Simulation summary

At the r²SCAN on HSE06 geometries level, a substitutional Y impurity at the Al site adjacent to a substitutional Zn impurity at the Al site (Y_Al–Zn_Al) in alpha-alumina [R-3c, No. 167] (charge 0, spin 1/2, about C1 symmetry, nucleus: O with 4 Al at 1.86 to 2.00 Å, 2.48 Å from the atom with the most spin) (remark: the sign means little, as η is near 1) shows a ¹⁷O quadrupolar coupling constant CQ of 1.07 MHz. At the r²SCAN on HSE06 geometries level, a substitutional S impurity at the O site adjacent to a substitutional Si impurity at the Hf site (S_O–Si_Hf) in monoclinic hafnium oxide (charge +1, spin 1/2, on the O site with 4 Hf at a mean 2.20 Å, about C1 symmetry, nucleus: O with 1 Si at 1.76 Å and 2 Hf at 2.12 to 2.19 Å, 2.62 Å from the atom with the most spin) (remark: this charge is never the stable one) shows a ¹⁷O quadrupolar coupling constant CQ of -3.54 MHz and a net unpaired spin inside the atomic Voronoi polyhedron of 0.018 electrons. According to r²SCAN on HSE06 geometries, F on O's site next to N on O's site in cubic Y2O3 [Ia-3] (charge -1, spin 1/2, about C1 symmetry, nucleus: O with 4 Y at 2.21 to 2.30 Å, 4.56 Å from the atom with the most spin) (remark: this charge is never the stable one; the sign means little, as η is near 1) has a ¹⁷O quadrupolar coupling constant CQ of 1.16 MHz. According to PBEsol on HSE06 geometries, La on Hf's site in HfSiO4 [I41/amd] (charge +1, spin 1, about C1 symmetry, nucleus: O with 1 Si at 1.66 Å and 2 Hf at 2.19 to 2.29 Å, 2.25 Å from the atom with the most spin) (remark: the defect's images may have set the spin's place; the sign means little, as η is near 1) has a ¹⁷O quadrupolar coupling constant CQ of 3.47 MHz. According to r²SCAN on HSE06 geometries, a substitutional Cl impurity at the O site adjacent to a substitutional Ta impurity at the Zr site (Cl_O–Ta_Zr) in monoclinic zirconia [P21/c, No. 14] (charge 0, spin 1, on the O site with 3 Zr at a mean 2.09 Å, about C1 symmetry, nucleus: O with 3 Zr at 2.14 to 2.29 Å and 1 Ta at 2.22 Å, 2.22 Å from the atom with the most spin) has a ¹⁷O quadrupolar coupling constant CQ of -1.70 MHz and a net unpaired spin inside the atomic Voronoi polyhedron of 0.063 electrons. According to r²SCAN on HSE06 geometries, P on Si's site in ZrSiO4 [I41/amd] (charge 0, spin 1/2, about Cs symmetry, nucleus: O with 1 Si at 1.63 Å and 2 Zr at 2.09 to 2.33 Å, 2.33 Å from the atom with the most spin) (remark: this charge is never the stable one) has a ¹⁷O quadrupolar coupling constant CQ of -2.81 MHz and a net unpaired spin inside the atomic Voronoi polyhedron of 0.007 electrons. According to r²SCAN on HSE06 geometries, a substitutional Fe impurity at the Hf site (Fe_Hf) in ordered Hf0.5Zr0.5O2 [Pc, No. 7] (polar orthorhombic phase, Hf and Zr in alternate (001) planes, charge +1, spin 5/2, about C1 symmetry, nucleus: O with 2 Hf at 2.02 to 2.21 Å and 1 Zr at 2.16 Å, 4.0 Å from the atom with the most spin) (remark: a lower, rearranged state exists) has a ¹⁷O quadrupolar coupling constant CQ of 1.81 MHz and a net unpaired spin inside the atomic Voronoi polyhedron of 0.095 electrons. At the r²SCAN on HSE06 geometries level, Os on In's site in bixbyite In2O3 [Ia-3] (charge +3, spin 1, on the In site with 6 O at a mean 2.19 Å, about C2 symmetry, nucleus: O with 1 Os at 1.85 Å and 3 In at 2.38 to 2.44 Å, 1.85 Å from the atom with the most spin, mean of 2 alike) shows a ¹⁷O quadrupolar coupling constant CQ of -5.73 MHz and a net unpaired spin inside the atomic Voronoi polyhedron of 0.122 electrons.